Computed values

| Crystal | Symmetry | System | Theory | Remark | Result |
|---|---|---|---|---|---|
| CsMgScSe₂S | #36 | - | r2SCAN+rVV10 | - | enthalpy of formation -1.76 eV atom⁻¹ |
| KLa₃GeTe₃ | #214 | - | r2SCAN+rVV10 | - | bulk modulus B 43 GPa |
| YCu3I6 | Pmn21 | - | r2SCAN+rVV10 | - | magnetic moment per atom 0.00 μB per atom |
| monoclinic LaNbO₄ | - | neutral vacant oxygen site, O-rich | r²SCAN | - | formation energy E_f 6.10 eV |
| FeW₇Se₁₅S | #8 | - | r2SCAN+rVV10 | the magnetic order is undecided | largest site-resolved magnetic moment 2.62 Bohr magnetons; saturation magnetisation μ_0M_s 0.05 T; abs(P(EF)) 99 %; ferromagnetic stabilization energy relative to the lowest competing magnetic order -0.2 meV per magnetic atom |
| TlScS₂ | #166 | (0001) face | r²SCAN | may be polar | surface energy σ 0.79 J/m^2 |
| CsAlGeO₄ | #4 | - | r2SCAN0 | - | V/N 17.1 Å3/atom |
| K₂Ba₂Te₃ | #199 | - | r2SCAN+rVV10 | - | theoretical density 4.40 g/cm^3; energy relative to competing phases 37 meV per atom; energy of cohesion 3.66 eV atom⁻¹ |
| Cu₂AuTaTe₄ | #111 | - | HSE06 with spin-orbit coupling | - | offset of the lowest direct bandgap above the fundamental bandgap (HSE06 hybrid functional with spin–orbit interaction) 0.76 eV; HSE06 energy gap without minus with spin-orbit interaction 0.17 eV |
| LiCuP₂N₄ | #20 | - | r²SCAN | - | shear modulus 104 GPa; Young's modulus E 262 GPa |
| Zr₄Au₂C₃ | #164 | - | r²SCAN | - | theoretical density 9.43 g/cm^3; energy relative to competing phases 21 meV per atom; energy of cohesion 6.69 eV atom⁻¹; total DOS at the Fermi energy 0.22 per eV per atom |
| CuV2O6 | Pbcn | (310) surface | r2SCAN+U+rVV10 | - | surface energy σ 0.85 J/m^2 |
| Si3AsN3 | P63mc | - | HSE | - | magnetic moment per atom 0.00 μB per atom |
| SrMgCdP₂ | #11 | (101) face | r²SCAN | - | surface energy σ 0.76 J/m^2 |
| brookite (TiO₂) | - | ion: O, by: vacancy, directions: 1 | a search for hops corrected in HSE06 (with a learned potential, which alone relaxed some or all structures) | - | activation energy for oxygen migration by the vacancy mechanism along the most favourable path, calculated with HSE06 1.36 eV |
| ThCoGaH₂ | #194 | - | GGA-PBEsol | - | enthalpy of formation -0.57 eV atom⁻¹ |
| Y2BiO2 | I4/mmm | (105) surface | r²SCAN | - | surface energy σ 1.04 J/m^2 |
| LiGaNb₂Se₄Cl₃ | #146 | - | optB86b-vdW | - | enthalpy of formation -1.15 eV atom⁻¹ |
| Na₇Be₈MnSiO₄(AsO₄)₇ | #1 | - | r²SCAN | the magnetic order is undecided | magnetic moment per atom 0.09 μB per atom |
| anhydrite (CaSO₄) | - | - | HSEsol | - | magnetic moment per atom 0.00 μB per atom |
| Ca₂Cu₆Pt₇AuO₂₄ | #2 | - | r2SCAN+U | the magnetic order is undecided | ferromagnetic stabilization energy relative to the lowest competing magnetic order -7 meV per magnetic atom |
| ordered AlSb₀.₅P₀.₅ | #122 | - | r²SCAN | - | enthalpy of formation -0.47 eV atom⁻¹ |
| V2W8Mo2O35 | C2 | - | G0W0 from r2SCAN | - | calculated G₀W₀ gap 3.24 eV |
| LiTa₃C₂S₂ | #166 | - | r²SCAN | - | theoretical density 10.11 g/cm^3; energy relative to competing phases 29 meV per atom; energy of cohesion 6.86 eV atom⁻¹; total DOS at the Fermi energy 0.11 per eV per atom |